Calculated properties

Compound; Space group; Case; Method; Remark; Electron band mass [m_0]
FeLa₂LiO₆; No. 148; +1.5% uniaxial strain parallel to [0001]; PBEsol; not the ground state; 1.10
CoAsO4; P2/m; -; r²SCAN+rVV10; -; 1.06